{"formula": "Ti6PtSn", "sg": "Pm-3", "case": "neutral Sn vacancy, 32-atom cell, from the pure elements", "xc": "HSE06 hybrid DFT", "remark": "doubtful: it includes the strain energy of another functional's geometry", "formation energy E_f [eV]": 4.54}
{"formula": "Sc6In2N", "sg": "Fm-3m", "case": "neutral In interstitial, 36-atom cell, from the pure elements", "xc": "optB88-vdW", "remark": "doubtful: it includes the strain energy of another functional's geometry", "formation energy E_f [eV]": 3.09}
{"formula": "Ti3VC2N2", "sg": "Cm, no. 8", "case": "neutral interstitial B atom, 32 atoms per supercell, pure elements as reference", "xc": "DFT (PBEsol)", "formation energy E_f [eV]": 1.88}
{"formula": "Nb13W3", "sg": "Amm2, no. 38", "case": "neutral missing Nb atom (site 7 of 7), 32-atom simulation cell, Nb-rich chemical potentials", "xc": "HSE06 hybrid DFT", "remark": "doubtful: it includes the strain energy of another functional's geometry", "formation energy E_f [eV]": 2.98}
{"formula": "ordered Ge2.5Si2.5C", "sg": "P3m1, no. 156", "case": "neutral Si-on-C antisite (4-fold site), 36 atoms per supercell, pure elements as reference", "xc": "DFT (PBEsol)", "remark": "doubtful", "formation energy E_f [eV]": -2.17}
{"formula": "In3AlPAs3", "sg": "Pm", "case": "neutral In interstitial, 32-atom cell, from the pure elements", "xc": "DFT (PBEsol)", "formation energy E_f [eV]": 2.93}
{"formula": "RhPd12Ag3", "sg": "P4/mmm, no. 123", "case": "neutral missing Pd atom (site 4 of 5), 32 atoms per supercell, pure elements as reference", "xc": "MACE-MPA-0 (machine-learned potential)", "formation energy E_f [eV]": 1.20}
{"formula": "GeSi7C2", "sg": "R3m", "case": "neutral Si vacancy (site 2 of 7), 30-atom cell, from the pure elements", "xc": "r2SCAN meta-GGA", "formation energy E_f [eV]": 2.10}